Calculated properties

Calculations on Cl_O in amorphous In-Ga oxide (In:Ga = 3:1) (at an O site originally bonded to Ga at 1.89 Å, Ga at 1.98 Å, In at 2.15 Å, In at 2.45 Å) with DFT-HSE06 (remark: a learned potential made the glass; not checked against measurements; one site in one model; includes a lasting rearrangement of the glass) yield a reaction energy Er for occupying the vacant O site from ½Cl₂ (charge state going from 0 to +1, electron chemical potential at the CBM, negative if downhill) of -2.11 eV and a reaction energy Er for occupying the vacant O site from ½Cl₂ (charge state going from +2 to +1, electron chemical potential at the CBM, negative if downhill) of -0.47 eV.
With DFT-r2SCAN, we obtain for the O-site F dopant in low-density a-InGaZnO₄ (5.24 g/cc) (at an O site originally bonded to Zn at 1.99 Å, Zn at 2.00 Å, In at 2.05 Å, In at 2.16 Å) (remark: a learned potential made the glass; not checked against measurements; one site in one model; includes a lasting rearrangement of the glass) a reaction energy Er for occupying the vacant O site from ½F₂ (charge state going from 0 to +1, electron chemical potential at the CBM, negative if downhill) of -4.90 eV and a reaction energy Er for occupying the vacant O site from ½F₂ (charge state going from +2 to +1, electron chemical potential at the CBM, negative if downhill) of -4.74 eV.